DFT results

La4Zn2Mg (space group R-3m, no. 166) was studied in r2SCAN+SOC, where its average volume per atom equals 29.6 Å3/atom. Within PBEsol, MgZnAg4Si2S8 (space group Amm2, no. 38) is found to have an effective mass of electrons of 0.20 m_0. Within LDA, Fe3PtPdNi7 (space group Pmmm, no. 47) (+5.4% [010]/[001] shear strain) is found to have a N(E) within ~0.4 eV of EF of 0.978 states/eV per atom, a spin polarization P close to the Fermi level of -59.57 % and a maximum site-projected spin moment of 2.974 μB. Cs2Li4MoO6 (space group P-3m1, no. 164) was studied in HSE06, where its formation energy equals -1.78 eV per atom. ScZrP2 (space group R-3m, no. 166) was studied in MACE-MPA-0 (machine-learned potential) (remark: without LO-TO splitting), where its highest phonon wavenumber at q = 0 (without LO–TO splitting) equals 347 cm^-1. Within rev-vdW-DF2, BiSbP2Te6 (space group Cm, no. 8) (biaxially strained by -4.5% in the (100) plane) is found to have a N(E) within ~0.2 eV of EF of 0.068 states/eV per atom, an energy relative to the unstrained structure of 26.76 meV/atom and a mean in-plane stress (negative in compression) of -3.154 GPa. Within PBEsol, TiPtAl2 (space group P2_1/m, no. 11) is found to have an average volume per atom of 15.0 Å3/atom. Within LDA (VWN), PuPt (space group Cmcm, no. 63) is found to have a calculated band gap of 0.00 eV.